TiTaMoCo [F-43m] was studied in r2SCAN, where its free-carrier plasma frequency equals 3.73 eV, its Fermi-surface rms average of v_F equals 4.77 ×10⁵ m/s and its ρ_0 × λ equals 17.8 ×10⁻¹⁶ Ω m².
La6CoRhPt2 [No. 146] was studied in r2SCAN, where its number of electrons in occupied 4d states per Rh atom equals 8.4, its Rh 4d-band center vs. E_F (occupied states) equals -2.54 eV, its number of electrons in occupied 5d states per Pt atom equals 8.9 and its Pt 5d-band center vs. E_F (occupied states) equals -3.90 eV.